Calculated properties

Formula	System	Theory	Remark	Result
reaction Ta(N(CH3)2)2(NH)* → Ta(N(CH3)2)(NH)* + N(CH3)2* on N-terminated ε-TaN(10-11)	-	r2SCAN+rVV10//rev-vdW-DF2	the same calculation in rev-vdW-DF2 missed its lab check	activation barrier from the adsorbed reactant 1.27 eV
dissociative electron attachment to gas-phase WClBr₄ yielding WClBr₃⁻ + Br	-	B2GP-PLYP-D3(BJ)//ωB97X-D3(BJ)	not checked against measurements	thermochemical threshold energy at 0 K 0.12 eV
the reaction AlClI* → AlI* + Cl* on Al-terminated Al3Ta(110)	-	harmonic transition-state theory on optB88-vdW//rev-vdW-DF2	the same calculation in rev-vdW-DF2 missed its lab check on barriers	log10 of the forward rate constant in s⁻¹ (200 °C) 7.3; log10 of the forward rate constant in s⁻¹ (300 °C) 8.2; log10 of the forward rate constant in s⁻¹ (400 °C) 8.8
Mn at the Mo Σ3 (111) symmetric tilt GB with [11̄0] tilt axis (bcc)	substituting on the most compressed Mo site, one solute atom per 0.69 nm²	r2SCAN	this method missed its lab check	segregation energy from a substitutional site in bulk Mo (negative if bound) -0.56 eV
amorphous Ga-Zn oxide (Ga:Zn = 2:1)	Ga atom (bonded to 5 O at 1.85 to 1.99 Å), defect-free, quenched sample 2	LAK on r2SCAN geometries	such values missed their lab check; a learned potential made the glass	quadrupole coupling C_Q of ⁷¹Ga 18.8 MHz
surface-fluorinated (1̄11)-oriented monoclinic HfO₂ (fluorine areal density 18.3 nm⁻²)	surface F atom (bonded to Hf; 0.5 Å below the adsorbate-free surface's top heavy atom) beside intact adsorbed MeOH, coverage 0.76 per nm²	HSE06 ΔSCF on r2SCAN+rVV10 geometries	its lab check passed, but had no case like this; the surface is metastable, as it has a lower form; a bond of the surface opens	core-level F 1s binding energy (from the vacuum level of the adsorbate-free surface, calibrated to one measured line) 691.16 eV
the reaction 3/4 WSi2(s) + WOCl4(g) → 1/2 SiO2(s) + 7/4 W(s) + SiCl4(g)	-	rev-vdW-DF2	this method missed its lab check, putting depositions too far uphill	electronic reaction energy -2.84 eV; reaction free energy with each gas at 1 bar (200 °C) -2.66 eV; reaction free energy with each gas at 1 bar (300 °C) -2.63 eV; reaction free energy with each gas at 1 bar (400 °C) -2.59 eV
gaseous Cr(OH)⁻	quintet, anion of: hydroxochromium	PBE0-D3(BJ)//ωB97X-D3(BJ)	-	electronic energy of the septet relative to the quintet 0.18 eV
bare Mo(110) as against amorphous SiO₂ with 4.1 × 10¹⁴ OH/cm²	initial uptake of trimethylindium after the inhibitor aniline (100 Pa; a full layer wherever it stays), precursor at 10 Pa	transition-state theory on r2SCAN+rVV10 (no better than guessing on published processes)	this method missed its lab check on sticking probabilities; first steps on ideal surfaces, not a film's selectivity; one patch of a glass that a learned potential made; the slab has a lower form; this approach missed its lab check on selectivity	log10 of the uptake rate on Mo(110) over that on SiO2 (150 °C) -12.5; log10 of the uptake rate on Mo(110) over that on SiO2 (250 °C) -11.1; log10 of the uptake rate on Mo(110) over that on SiO2 (350 °C) -9.9
superlattice of alternating (110) layers of perovskite SrTiO₃ and LaScO₃	1 and 1 cation planes in turn, stress-free, space group P21	HSE06 on r2SCAN+rVV10 geometries	not checked against measurements	calculated band gap 4.7 eV
dissociative electron attachment to gas-phase MoOF₃ yielding MoOF₂⁻ + F	-	r2SCAN-D4//ωB97X-D3(BJ)	not checked against measurements	thermochemical threshold energy at 0 K 3.33 eV
dissociative attachment process e + PtOBr → O⁻ + PtBr in the gas phase	-	PBE0-D3(BJ)//ωB97X-D3(BJ)	not checked against measurements; a ground state's spin is unsure	thermochemical threshold energy at 0 K 2.51 eV